Crystal, Symmetry, System, Method, Remark, Result, lab value
Ca2TiO4, Fd-3m, temperature: 300, r2SCAN, -, lattice thermal conductivity along [001] at room temperature obtained by solving the BTE with r2SCAN force constants 13.12 W m⁻¹ K⁻¹, -
PbBi6O12, P-1, temperature: 300, r2SCAN, -, "max. principal κL (300 K, BTE, r2SCAN) 1.37 W m⁻¹ K⁻¹; κL (avg., isotopically pure, 300 K, r2SCAN-BTE) 1.17 W m⁻¹ K⁻¹; four-phonon contribution to the total scattering rate of heat-carrying phonons at room temperature (BTE, r2SCAN) 13.2 %; r2SCAN BTE mean free path Λ50 at 50% thermal conductivity accumulation at room temperature 12.1 nm; r2SCAN-BTE κl ∥ a at room temperature 1.19 W m⁻¹ K⁻¹; κ_lat,b (300 K, BTE, r2SCAN) 1.25 W m⁻¹ K⁻¹", -
Sr4V2O4(Se2O5)(SeO3)4, Fdd2, -, "r2SCAN, static, by perturbation theory", -, maximum co-polarised NLO coefficient d in the static limit 3.88 pm/V; static Kurtz–Perry effective NLO coefficient dKP 1.83 pm/V, -
Cu2SiTe2Se, Cmc21, -, Boltzmann equation in r2SCAN, -, "relative coherence contribution to the lattice thermal conductivity at room temperature (BTE, r2SCAN) 1.92 %; r2SCAN Boltzmann-transport lattice thermal conductivity anisotropy (highest/lowest direction) at room temperature 1.07; lattice contribution to the thermal conductivity along the least conducting axis at room temperature, calculated by solving the BTE with the r²SCAN functional 4.82 W m⁻¹ K⁻¹; average relative linewidth ⟨Γ/ω⟩ at room temperature from the r2SCAN phonon Boltzmann equation 1.48 %; average lattice thermal conductivity at room temperature from the Boltzmann transport equation with r2SCAN 4.97 W m⁻¹ K⁻¹", -
LiAg4Au4, I4/mmm, -, r2SCAN, -, theoretical density 13.33 g cm⁻³; cohesive energy Ec 3.15 eV atom⁻¹; DOS at EF 0.229 per eV per atom, -
Re2B, P63/mmc, -, r2SCAN+rVV10, -, net spin moment 0.0 μ_B/atom, -
ZrMoN2(112) slab, Pnma, -, r2SCAN, -, E_vac − EF 4.1 eV, -
FeGaN2, Pna21, -, HSE06, -, calculated bandgap energy 3.2 eV, -
Zn2TaN3, Imm2, "gap: HSE06, wavelength: 589, thickness: 500", r2SCAN with independent particles and HSE06's gap, -, polarization-dependent absorption edge shift 1.17 eV; α at λ = 589 nm 0.00 per μm; photovoltaic efficiency limit for an absorber thickness of 500 nm 1.6 %; high-frequency dielectric constant ε∞ in the independent-particle approximation 6.11; Vd 19.2, -
Sr3FeVReO9, P4mm, "wavelength: 555, thickness: 200", r2SCAN, -, "minimum principal-axis plasma energy ħω_p,min 0.07 eV; plasma frequency anisotropy ωp,mid/ωp,max along the principal axes 1; photon-energy span of the optically clear window above the lowest-lying plasmon mode 0.01 eV; optical reflectivity at a wavelength of 555 nm 10 %; negative of the ratio of the real to the imaginary part of the permittivity at 555 nm 0.00; L* 40", -
Ta2B2N, P-6m2, -, PBEsol, -, theoretical density 13.61 g cm⁻³; energy relative to the most stable decomposition products 153 meV per atom; DOS at EF 0.33 per eV per atom, -
Rb2YScS4, R-3m, -, r2SCAN, -, net spin moment 0.0 μ_B/atom, -
Ba7Bi6InO21, R-3, -, r2SCAN, -, formation energy -2.0 eV atom⁻¹, -
Sc5CS4, I4/m, -, "phonons alone in r2SCAN, at 300 K", -, "electronic mean free path ℓ at room temperature from r²SCAN, with any spin–orbit coupling correction included 5.7 nm; r2SCAN electron-phonon resistivity at room temperature, SOC-corrected where applicable 24.67 micro-ohm cm", -
NaTa3N5, Cmcm, (043) surface, r2SCAN, -, E_surf 1.2 J/m2, -
Rb4O(101) slab, I4/mmm, -, r2SCAN+rVV10, -, E_surf 0.1 J/m2, -
Sr7Mn4O13, P21/c, -, r2SCAN+U, -, largest local moment 3.10 μB; μ0M 0.00 T; E(lowest non-FM order) − E(FM) -106 meV per magnetic atom, -
phosphonium bromide(101) slab, P4/nmm, -, r2SCAN+rVV10, -, E_surf 0.3 J/m2, -
ordered ZnSe0.2S0.8, I-4m2, -, ensemble Monte Carlo (on r2SCAN's valleys corrected by HSE06), -, average electron velocity over the first 50 nm at 100 kV/cm 2.29 10⁷ cm/s; drift velocity of electrons in an electric field of 100 kV/cm 1.46 10⁷ cm/s, -
ErCuO2, R-3m, -, r2SCAN+U, -, bulk modulus 134 GPa, -
KNbO2, P63/mmc, -, "r2SCAN with independent particles and HSE06's gap, where absorption reaches 1 per μm", "by direct transitions alone, 0.40 eV above the indirect gap", optical absorption edge taken at α = 1 μm⁻¹ 2.28 eV, -
beryllium aluminium silicate, P6/mcc, -, r2SCAN, -, theoretical density 2.63 g cm⁻³; energy relative to the most stable decomposition products -5 meV per atom; cohesive energy Ec 6.44 eV atom⁻¹, density 2.7 g/cm³ (beryl)
RbKBaCu, P-3m1, spin-orbit: if heavy, r2SCAN, -, "Allen-Dynes logarithmic average frequency ωln (r2SCAN, any SOC correction included) 6.8 meV; λ × mean-squared phonon energy 15 meV²", -
rhombohedral barium metatitanate, -, -, "r2SCAN, of the electrons alone, at long wavelengths", -, birefringence Δn 0.111; RI 2.286, "BaTiO3 (P4mm): refractive index 2.4 (average index); BaTiO3 (tetragonal, P4mm): size of the birefringence 0.072 (single crystal, at 546.1 nm)"